Q: What does HSE06 give for the point defect Fe_{Si} in diamond cubic silicon (charge +1, spin 3/2, about Cs symmetry, nucleus: Si with 4 Si at 2.36 to 2.38 Å, 3.8 Å from the atom with the most spin, mean of 2 alike) (remark: not fully relaxed; may be spin-contaminated; not a gapped ground state in this method; sensitive to the k-mesh; the isotropic part lacks core polarization)?
A: The smallest-magnitude principal value of the ²⁹Si hyperfine tensor is -1.41 MHz, the intermediate-magnitude principal value of the ²⁹Si hyperfine tensor is -2.98 MHz and the largest-magnitude principal value of the ²⁹Si hyperfine tensor is -3.95 MHz.

Task: estimate the HSE06-D3(BJ)//r2SCAN+rVV10 result for the etch step (*O)2SiF2 + HF(g) + HF(g) → (*O)SiF3 + *OH + HF(g) (HF breaking the Si-O back bond, with a second HF as the proton's relay) on a-SiO₂, surface OH number density = 4.1 per nm² (Si site with initial d(Si–F) = 1.58, 1.58 Å and d(Si–O) = 1.59, 1.61 Å, 1.45 nm² supercell) (remark: not checked against measurements; a better way to the gas may need less; one patch of a glass that a learned potential made; one site of one small amorphous model; the reference surface relaxed to a lower form; the surface is metastable, as it has a lower form).
Answer: ΔE_des of the gaseous product 0.67 eV

Task: estimate the PBEsol result for atomic sulfur adsorbed on the (111) surface of cubic copper [Fm-3m] (unreconstructed vicinal (557) surface with A-type steps (close-packed, square microfacet), terrace width 12.4 Å, one S per 7.6 Å of step length, S in the hcp hollow site at the terrace center, bound to 3 terrace Cu atoms) (remark: not checked against measurements).
Answer: ΔE vs. lowest-energy terrace site 0.10 eV

Q: What does r2SCAN give for an In atom (with a share of the trapped electrons; neighbours O at 2.09, 2.14, 2.17 and 2.37 Å; nearest metal Ga at 2.91 Å; 1.74 Å from the defect) at an O vacancy (charge 0; the missing O was bonded to 1 In and 2 Ga; nearest metals In at 1.7 Å, Ga at 1.8 Å, Ga at 2.5 Å, Ga at 3.3 Å and In at 3.4 Å) in a-InGaO (In:Ga = 2:1) (remark: a learned potential made the glass; includes a lasting rearrangement of the glass)?
A: The excess s-electron population in the atomic sphere over that of the same atom in the absence of the defect is 0.10.